{"compound": "MgZn₂O₃", "space_group": "P3m1", "system": "-3% uniaxial strain along [1-100], other dimensions held", "method": "PET-OMAD-S+D3(BJ) (machine-learned potential)", "energy relative to the unstrained cell [meV/atom]": 6.608, "uniaxial stress, positive in tension [GPa]": -6.162}
{"compound": "Mg₂ZnO₃", "space_group": "I4/mmm", "system": "-0.8% biaxial strain in the (001) plane", "method": "SevenNet-0 (machine-learned potential)", "energy relative to the unstrained cell [meV/atom]": 1.036, "mean in-plane stress, positive in tension [GPa]": -2.147}
{"compound": "Sr₄In₂PN", "space_group": "Amm2", "system": "+1% uniaxial strain along [100]", "method": "DFT (PBE)", "energy relative to the unstrained cell [meV/atom]": 0.475, "uniaxial stress, positive in tension [GPa]": 0.514}
{"compound": "ordered In₀.₂₅Ga₀.₇₅Te₀.₂₅Se₀.₇₅", "space_group": "P3m1", "system": "+1% uniaxial strain along [11-20]", "method": "r2SCAN+D4", "energy relative to the unstrained cell [meV/atom]": 0.651, "uniaxial stress, positive in tension [GPa]": 0.755}